First-principles data

We ran HSE06 on Zr$_{3}$IrGa$_{5}$(10-10) (P-62m) (d$_{slab}$ = 17.2 Å) and found that its work function is 3.59 eV.